Calculated properties

Formula  System  Theory  On-site force constant (stiffest axis, with all other atoms held) [eV/Å²]  On-site force constant (middle axis, with all other atoms held) [eV/Å²]  On-site force constant (softest axis, with all other atoms held) [eV/Å²]
alpha-quartz GeO2  N replacing O next to an interstitial H atom, charge +1, C1 symmetry, atom: the defect's N, with 1 H and 2 Ge as neighbours  DFT-r2SCAN  45.8  27.7  7.11